r2SCAN+rVV10 predicts that BaYAgS$_3$ (Cmcm, No. 63) has a shear modulus of 31 GPa and a Young's modulus of 80 GPa.

r2SCAN+U predicts that Fe$_2$O$_3$ (C2/m, No. 12) has a shear modulus of 66 GPa and a Young's modulus of 175 GPa. Measurements on Fe2O3 (R-3c) find a shear modulus of 91 GPa. Measurements on Fe2O3 (hematite, R-3c) find a Young's modulus of 200 GPa (approximate).

r2SCAN+U predicts that Mn$_2$Si$_3$O(PO$_4$)$_6$ (R$\bar{3}$, No. 148) has a shear modulus of 64 GPa and a Young's modulus of 151 GPa.

r2SCAN+rVV10 gives InGaSeS (R3m) a shear modulus of 19 GPa and a Young's modulus of 47 GPa.

r2SCAN+rVV10 predicts that ordered In$_2$Se$_{2.5}$S$_{0.5}$ (I$\bar{4}$m2, No. 119) has a shear modulus of 16 GPa and a Young's modulus of 43 GPa.

DFT (r2SCAN) predicts that CaTi$_6$O$_{12}$ (C2/m, No. 12) has a shear modulus of 69 GPa and a Young's modulus of 183 GPa.

r2SCAN+rVV10 predicts that Ba6Sc2HfNbO12Br2 (P4mm) has a shear modulus of 51 GPa and a Young's modulus of 128 GPa.

r2SCAN+rVV10 gives Na$_2$PdC$_2$ (P$\bar{3}$m1, No. 164) a shear modulus of 22 GPa and a Young's modulus of 57 GPa.

r2SCAN+rVV10 gives Na2La2Hg3 (I4/mmm) a shear modulus of 14 GPa and a Young's modulus of 36 GPa.

DFT (r2SCAN) predicts that NiCr7N8 (P4/mmm) has a shear modulus of 175 GPa and a Young's modulus of 431 GPa.

DFT (r2SCAN) gives MgIn$_5$Nb$_6$O$_{24}$ (P$\bar{1}$, No. 2) a shear modulus of 66 GPa and a Young's modulus of 175 GPa.

DFT (r2SCAN) predicts that NaBC (Cmce, No. 64) has a shear modulus of 80 GPa and a Young's modulus of 193 GPa.